Computed values

Compound  Symmetry  System  Theory  Remark  Result
hydroxylated α-cristobalite SiO2(101) (single silanols, 4.9 OH/nm²)  -  loss peak (mostly the O-H stretch of hydrogen-bonded OH bonded to Si; the 3rd highest in wavenumber of 3 such) in the infrared difference spectrum (after less before, reacting groups only, field normal to the surface, 20 cm-1 line width) of the step Si-O-H* + HfCl4 → Si-O-HfCl3* + HCl (earlier: SiCl4 binds at O-H and loses Cl as HCl, then H2O replaces the grafted group's Cl with OH, releasing HCl (three times)), 1.6 nm² cell  r2SCAN+rVV10  such values missed their lab check in r2SCAN+rVV10; the product may have lower forms  harmonic wavenumber 3420 cm-1
ZrO2(-111) (monoclinic, clean surface)  -  band of the C-H stretch of CH3 bonded to N (the higher in wavenumber of 2 such; one mode per cell) at the reacting site after the step SiMe3(NMe2) → SiMe3* + NMe2*, 1.3 nm² cell  r2SCAN+rVV10  such values missed their lab check in r2SCAN+rVV10; the product may have lower forms  harmonic wavenumber 2999 cm-1; anharmonic wavenumber (Morse estimate) 2868 cm-1; harmonic wavenumber with D in place of H 2185 cm-1
amorphous InGaZnO4 with 6.9 OH/nm²  -  band of the O-H stretch of OH bonded to Ga (one mode per cell) at the reacting site before the step O-AlCl2* + H2O → O-AlCl(OH)* + HCl (earlier: AlCl3 monomer binds at O-H and loses Cl as HCl), 1.2 nm² cell  r2SCAN+rVV10  such values missed their lab check in r2SCAN+rVV10; one small patch, and a learned potential made the glass  harmonic wavenumber 3808 cm-1; anharmonic wavenumber (Morse estimate) 3622 cm-1; harmonic wavenumber with D in place of H 2772 cm-1
Ir(111) (clean)  -  band of the C-H stretch of CH bonded to two C and Ru (the lower in wavenumber of 2 such; one mode per cell) at the reacting site after the step Ru(EtCp)2 → C14H17Ru* + H* (Ru(EtCp)2 dissociates at a C-H bond of an ethyl's CH3), 1.0 nm² cell  rev-vdW-DF2  such values missed their lab check in r2SCAN+rVV10; the product may have lower forms  harmonic wavenumber 3084 cm-1
Mo(110) (clean)  -  band of the symmetric stretch of H bonded to Mo and Si (mixed with the antisymmetric stretch of H bonded to Mo and Si; 2 modes per cell) at the reacting site after the step SiH2Cl2 → SiH2Cl* + Cl*, 1.1 nm² cell  r2SCAN+rVV10  such values missed their lab check in r2SCAN+rVV10; the product may have lower forms  harmonic wavenumber (intensity-weighted mean) 1547 cm-1; harmonic wavenumber with D in place of H 1100 cm-1
A-lanthanum oxide  -  complex of La-site Hf and H in an interstitial position, charge +2, C1 symmetry, local vibrational mode: the 2nd highest of 3 found about its light atoms, a bend or wag of H across its bond to O  HSE06 at r2SCAN's lattice  -  harmonic wavenumber 1121 cm-1
OH-terminated α-Al2O3(0001) with 15.3 bridging OH nm⁻²  -  band of the Al-O stretch of OH bonded to two Al (mixed with the bend of OH bonded to two Al; one mode per cell) at the reacting site after the step O-H* + SiPh(OMe)3 → O-SiPh(OMe)2* + MeOH, 1.4 nm² cell  DFT (PBEsol)  such values missed their lab check in r2SCAN+rVV10; the product may have lower forms; less sure, as it couples to atoms that were held  harmonic wavenumber 696 cm-1
o-hafnium oxide  Pca2_1  complex of an O interstitial and an O interstitial, charge 0, at a 3-fold site of O, C1 symmetry, local vibrational mode: the 2nd highest of 2, mainly a stretch of O-O  RPBE at r2SCAN's lattice  its lab check passed, but had no case like this  harmonic wavenumber 880 cm-1
one-third dissociated H2S monolayer on zinc-blende ZnS(110) (one molecule per surface Zn, fragments SH and H)  -  band of the S-H stretch of weakly hydrogen-bonded SH2 bonded to Zn (the lower in wavenumber of 2 such; one mode per cell) at the reacting site before the step S-H* + MoO2Cl2 → S-MoO2Cl* + HCl, 1.2 nm² cell  r2SCAN+rVV10  -  harmonic wavenumber 2338 cm-1; harmonic wavenumber with D in place of H 1682 cm-1
wurtzite GaN  P63mc  B on Ga's site next to interstitial F, charge 0, C1 but nearly Cs symmetry, local vibrational mode: the 3rd highest of 7  HSE06 at r2SCAN's lattice  may lie within the host's longitudinal optical band  harmonic wavenumber 798 cm-1
Cu(111) (clean)  -  band of the symmetric C-H stretch of CH3 bonded to N (2 modes per cell) at the reacting site after the step SiMe3(NMe2) → SiMe3* + NMe2*, 0.9 nm² cell  rev-vdW-DF2  such values missed their lab check in r2SCAN+rVV10; the product may have lower forms  harmonic wavenumber (intensity-weighted mean) 2836 cm-1
dimerized Ge(100) slab (2×1 reconstruction, one terminal H per dimer atom)  -  band of the Ge-H stretch of GeH bonded to three Ge (one mode per cell) at the reacting site before the step Ge-H* + Hf(NEtMe)4 → Ge-NEtMe* + HfH(NEtMe)3, 1.3 nm² cell  rev-vdW-DF2  -  harmonic wavenumber 1965 cm-1
wurtzite beryllium oxide  P6_3mc  complex of O-site F and H in an interstitial position, charge 0, Cs symmetry, local vibrational mode: the highest of 3, an asymmetric Be-H-Be stretch  r2SCAN meta-GGA  rough, as the stretch pulls hard on its neighbours  harmonic wavenumber 2440 cm-1; harmonic wavenumber (D in place of the defect's H) 1756 cm-1
β-Si3N4(0001) with 6.0 NH2/nm² and 6.0 NH/nm²  -  band of the rock of CH3 bonded to N (mixed with the antisymmetric N-C stretch of CH3 bonded to N; the 3rd highest in wavenumber of 3 such; 4 modes per cell) at the reacting site after the step N-H* + HfCp(NMe2)3 → N-Hf(C5H5)(NMe2)2* + HNMe2, 1.5 nm² cell  r2SCAN+rVV10  such values missed their lab check in r2SCAN+rVV10; the product may have lower forms  harmonic wavenumber (intensity-weighted mean) 1073 cm-1; harmonic wavenumber with D in place of H 829 cm-1
2H-MoS2  P63/mmc  O on S's site next to Ti on Mo's site, 2H polytype, at the measured lattice, charge -2, Cs symmetry, local vibrational mode: the 3rd highest of 3, mostly of atoms other than the defect's O, in a phonon gap  r2SCAN meta-GGA  its lab check passed, but had no case like this  harmonic wavenumber 262 cm-1
cubic scandium oxide  -  complex of Sc-site Mg and H in an interstitial position, charge 0, C1 symmetry, local vibrational mode: the highest of 3, mainly a stretch of O-H  r2SCAN meta-GGA  rough, as the stretch pulls hard on its neighbours  harmonic wavenumber 2828 cm-1; harmonic wavenumber (D in place of the defect's H) 2068 cm-1; harmonic wavenumber (¹⁸O in place of ¹⁶O at an O 1.01 Å from the defect's H) 2818 cm-1
Ru(0001) (clean)  -  band of the up-and-down vibration of H bonded to three Ru (one mode per cell) at the reacting site after the step SiHMe3 → SiMe3* + H*, 1.0 nm² cell  r2SCAN+rVV10  such values missed their lab check in r2SCAN+rVV10; the product may have lower forms  harmonic wavenumber 1197 cm-1; harmonic wavenumber with D in place of H 849 cm-1
bare Si(001)-2×1  -  band of the wag of SiH2 bonded to C and Ge (mixed with the rock of CH3 bonded to Si; Si-C stretch of CH3 bonded to Si; one mode per cell) at the reacting site after the step SiH3CH3(g) → SiH2CH3* + H* (at neighbouring atoms of two dimers in one row (bare Si and bare Ge)), 2.4 nm² cell  r2SCAN+rVV10  the product may have lower forms  harmonic wavenumber 668 cm-1; harmonic wavenumber with D in place of H 492 cm-1
bare Rh(111)  -  band of the Mo-Cl stretch of Cl bonded to Mo (one mode per cell) at the reacting site after the step MoO2Cl2 → MoO2Cl* + Cl*, 1.0 nm² cell  rev-vdW-DF2  such values missed their lab check in r2SCAN+rVV10; the product may have lower forms  harmonic wavenumber 403 cm-1
Co(0001) (clean)  -  band of the skeletal bend at C bonded to two C, Co and N (mixed with the Co-C stretch of C bonded to two C, Co and N; the highest in wavenumber of 3 such; one mode per cell) at the reacting site after the step aniline → NHPh* + H* (aniline dissociates at a bond to H), 0.8 nm² cell  rev-vdW-DF2  such values missed their lab check in r2SCAN+rVV10; the product may have lower forms  harmonic wavenumber 623 cm-1